Q: What does MACE-MPA-0 (machine-learned potential) give for AgGe<sub>2</sub>Sr<sub>2</sub> [C2/m, No. 12]?
A: The lowest optical phonon at the zone centre (negative if imaginary) is 34.57 cm⁻¹.

Q: What does PET-OMAD-S+D3(BJ) (machine-learned potential) give for AsGaIn<sub>2</sub>P<sub>2</sub> [Cm, No. 8]?
A: The lowest optical phonon at the zone centre (negative if imaginary) is 54.28 cm⁻¹.

Task: estimate the MACE-MPA-0 (machine-learned potential) result for AsP<sub>2</sub>Ta<sub>3</sub> [P-6m2, No. 187].
Answer: lowest optical phonon at the zone centre (negative if imaginary) 85.02 cm⁻¹

Q: What does PET-OMat-S (machine-learned potential) give for CoTa<sub>8</sub> [I4/mmm, No. 139]?
A: The lowest optical phonon at the zone centre (negative if imaginary) is 83.93 cm⁻¹.